{"compound": "a regular Si-Si bond with added 2 F near the interface of SiO2 on Si(001) (model 2)", "system": "1.9 Å into the Si from interface 1", "method": "HSE06", "remark": "one site in one model; shallow levels aren't counted", "q for all EF within the Si band gap [e]": 0.00}